Task: estimate the HSE06 result for the triclinic Cu4Mo5O17(1-10) surface [P-1] (O-terminated, with Cu, O and 2 O beneath, from the bulk band edges).
Answer: electron affinity χ 4.76 eV

Q: What does r²SCAN give for the (112) surface of CuAu-ordered CuInS2 [P-4m2] (ending in S over CuIn, from the bulk band edges)?
A: The electron affinity χ is 4.83 eV.
As measured, CuInS2 (chalcopyrite, I-42d) has an electron affinity of 4.04 eV.

Q: What does r²SCAN+rVV10 give for the orthorhombic Ba2Ge2Te5(100) surface [Pna2_1] (Te-terminated, with Ge and Te beneath, from the bulk band edges)?
A: The electron affinity χ is 4.07 eV.

Q: What does HSE06 give for the (0001) surface of MgSb4Se7 [P-3m1] (ending in Se over Sb and Se, from the bulk band edges)?
A: The electron affinity χ is 4.68 eV.

Task: estimate the HSE06 result for the trigonal BaInGaF6(11-22) surface [P3m1] (F-terminated, with half a plane of F and GaF beneath, from the bulk band edges).
Answer: electron affinity χ 1.02 eV

Task: estimate the r²SCAN+rVV10 result for the tetragonal Ag2MgTiSe4(001) surface [I-4] (terminated by half a plane of AgMg, with 2 Se beneath, from the bulk band edges).
Answer: electron affinity χ 5.21 eV

Task: estimate the HSE06 result for the tetragonal InPS4(100) surface [I-4] (S-terminated, with S and InP beneath, from the bulk band edges).
Answer: electron affinity χ 3.63 eV

Task: estimate the r²SCAN result for the (001) surface of Ba(NO3)Cl [Pnma] (ending in O over N, from the bulk band edges).
Answer: electron affinity χ 3.34 eV

Q: What does r²SCAN give for the trigonal Ba3HfSn2O9(10-10) surface [P-3m1] (terminated by half a plane of O, with BaSnO, 2 O and BaHfO beneath, from the bulk band edges)?
A: The electron affinity χ is 3.03 eV.

Task: estimate the r²SCAN result for the tetragonal Sr4Ti3IrO12(110) surface [P4/m] (Sr4O4-terminated, with 2 O beneath, from the bulk band edges).
Answer: electron affinity χ 2.45 eV

Task: estimate the r²SCAN+rVV10 result for the orthorhombic MgHg2Te3(110) surface [Cmc2_1] (Hg2Te2-terminated, with MgHgTe2 beneath, from the bulk band edges).
Answer: electron affinity χ 4.59 eV

Task: estimate the HSE06 result for the (001) surface of HIO3 [P212121] (ending in O over O, from the bulk band edges).
Answer: electron affinity χ 5.31 eV